DFT results

[HSE06] P substituting for Si near the interface between Si2N2O and Si(001), distance from interface 1 into the Si: 3.5 Å (remark: one site in one model; shallow levels aren't counted; includes a wider rearrangement of the stack): stable charge across the gap of Si = 1 e
[rev-vdW-DF2//r2SCAN+rVV10] amorphous SiO2 with 1.4 free OH per nm², etch step (*O)3Si(OH) + HF(g) + NH3(g) → (*O)2SiF(OH) + *OH + NH3(g) (HF breaking the Si-O back bond, with NH3 as the proton's relay), at the Si that starts bonded to O at 1.62, O at 1.63, O at 1.65 and O at 1.66 Å, whose 1.66 Å bond breaks, 1.45 nm² cell (remark: not checked against measurements; one patch of a glass that a learned potential made; one site of one small amorphous model; the surface is metastable, as it has a lower form): co-adsorption energy of both molecules before reaction (negative if bound) = -1.45 eV, reaction energy (from the separated reactants to the adsorbed products, before desorption) = -2.53 eV
[rev-vdW-DF2] Si(110) with adsorbed H covering the rest of the surface, band of the Si-H stretch of SiH bonded to three Si (one mode per cell) at the reacting site after the step Cl* + H* → HCl(g) (at two top atoms that face each other across a trough (Ge-Cl and Ge-H)), cell area 1.3 nm² (remark: not checked against measurements; the product may have lower forms): infrared intensity (per cell, field normal to the surface) = 8.1 km/mol
[HSE06] baddeleyite-type HfO2, complex formed by a substitutional tantalum impurity at the hafnium site and a substitutional scandium impurity at the hafnium site (Ta_Hf–Sc_Hf), charge -1, spin 1/2, about C1 symmetry, nucleus: Ta with 7 O at 2.01 to 2.24 Å, part of the defect and with the most spin: net spin on the atom (in its Voronoi cell) = 0.684 electrons, net s spin on the atom (in its PAW sphere) = 0.080 electrons, net p spin on the atom (in its PAW sphere) = 0.001 electrons, net d spin on the atom (in its PAW sphere) = 0.679 electrons, net f spin on the atom (in its PAW sphere) = 0.001 electrons
[r2SCAN+rVV10] rutile TiO2 with 2 Al_Ti and 1 V_O per 8-f.u. cell, RuO2-clamped (001) epitaxial film, most stable arrangement identified, space group Cm, ideal rutile axis convention with a ≤ b (remark: not checked against measurements; the film keeps a shear from its dopants' order): lattice constant a = 4.467 Å, lattice constant b = 4.467 Å, lattice constant c = 2.985 Å
[r2SCAN+rVV10] Ca-doped wurtzite ZnO with Ca on 25% of cation sites, ε = 0% (biaxial), (0001) film, Zn36Ca12O48 SQS supercell, collective wurtzite-to-wurtzite inversion via the layered-hexagonal geometry (remark: not checked against measurements): switching barrier = 154.7 meV per formula unit, energy of the reversed state relative to the start, with the dopants left in place = 5.2 meV per formula unit, spontaneous polarization (half the charge switched along c) = 69.9 μC/cm²
[HSE06] SiO2 on 4H-SiC(11-20), Si atom (bonded to 3 C at 1.86 to 1.87 Å; 1.6 Å from the defect's centre; 0.8 Å into the 4H-SiC from the interface) at an O vacancy (charge +1; spin moment 1 μB; 0.6 Å into the amorphous SiO2 from the interface) in a stack (remark: one small model of the interface): intrinsic-atomic-orbital (IAO) charge of Si (ground state) = 0.91 e
[HSE06 on r2SCAN geometries] amorphous gallium-zinc oxide (1:1 Ga:Zn), O atom (bonded to 2 Ga and 2 Zn; 2.79 Å from the defect) at interstitial H (charge -1; as H on metal; nearest metals Ga at 1.6 Å, Ga at 2.5 Å, Zn at 2.7 Å, Ga at 2.8 Å and Zn at 3.0 Å) (remark: such values missed their lab check; a learned potential made the glass; usually not the lowest form at this charge; includes a lasting rearrangement of the glass; the sign means little, as η is near 1): quadrupole coupling C_Q of ¹⁷O = -3.34 MHz
[HSE06] zinc-blende InP (F-43m), Mg on In's site next to P on In's site, charge 0, spin 1/2, about C1 symmetry, nucleus: P with 1 P at 2.27 Å and 3 In at 2.61 to 2.68 Å, 4.0 Å from the atom with the most spin: net spin on the atom (in its Voronoi cell) = 0.062 electrons, net s spin on the atom (in its PAW sphere) = 0.004 electrons, net p spin on the atom (in its PAW sphere) = 0.023 electrons, net d spin on the atom (in its PAW sphere) = 0.002 electrons
[transition-state theory with Eckart tunneling on ωB97M-V//ωB97X-D3(BJ)] gas-phase reaction between Ta(CH3)3Cl2 and CH3 yielding Ta(CH3)3Cl and CH3Cl by abstraction (remark: not checked against measurements; strong spin-orbit coupling is left out): log10 of the rate constant in cm³ molecule⁻¹ s⁻¹ (100 °C, high-pressure limit) = -24.7, log10 of the rate constant in cm³ molecule⁻¹ s⁻¹ (200 °C, high-pressure limit) = -22.1, log10 of the rate constant in cm³ molecule⁻¹ s⁻¹ (300 °C, high-pressure limit) = -20.3, log10 of the rate constant in cm³ molecule⁻¹ s⁻¹ (400 °C, high-pressure limit) = -19.1
[harmonic transition-state theory on RPBE//rev-vdW-DF2] surface reaction Si3H8_ad → SiH3SiHSiH3_ad + H_ad on Si-terminated CoSi2(111) in the presence of 9.0 coadsorbed Cl per nm², surface cell area 1.12 nm² (remark: the surface itself rearranges; the layer rearranges into a higher form than its reference, and a lower one may exist; may include a further rebuilding of the surface; the reactant is unbound in this method, so this means little): log10 of the forward rate constant in s⁻¹ (200 °C) = -25.5, log10 of the forward rate constant in s⁻¹ (300 °C) = -19.1, log10 of the forward rate constant in s⁻¹ (400 °C) = -14.6
[LAK on r2SCAN geometries] cerium-doped Zn2SnO4 (P4122) with Ce substituting on 3.12% of Zn sites (7.7×10²⁰ cm⁻³), neutral dopants periodically arranged on sites with 4-fold oxygen coordination, undoped lattice constants from r2SCAN, SOC omitted (remark: not checked against measurements; the relaxation didn't fully converge; one dopant per cell can't show mixed charge states): number of free electrons per dopant = 1